Al₇Cu₅Np (space group Imm2) was studied in DFT (r2SCAN), where its aluminum 3p occupation number per atom equals 2.3 and its centroid of the occupied Al 3p PDOS (E_F = 0) equals -4.01 eV.
Ir₃Mn (space group Pm-3m) was studied in DFT (r2SCAN), where its manganese 3d occupation number per atom equals 5.6, its centroid of the occupied Mn 3d PDOS (E_F = 0) equals -2.80 eV, its iridium 5d occupation number per atom equals 7.9 and its centroid of the occupied Ir 5d PDOS (E_F = 0) equals -3.49 eV.